Simulation summary

[HSE06 hybrid DFT] Y2Pt3Zn in R-3m: average volume per atom = 18.4 Å³ per atom
[HISS] ZrTaFe2 in P4/mmm (remark: doubtful): spin polarization around the Fermi energy = -21.90 %
[DFT-LDA] Co2Cu2NiPt in P4/mmm, +1% (001) biaxial strain, out-of-plane dimension fixed: electronic DOS in a window of about ±0.2 eV centered on the Fermi energy = 1.243 states/eV per atom, spin polarization around the Fermi energy = -67.95 %, highest spin moment of any atom = 1.687 μ_B
[DFT (PBEsol)] MoTa4NbC6 in P3m1: wavenumber of the lowest-lying optical phonon at the Brillouin zone centre (negative if imaginary) = 81.13 cm⁻¹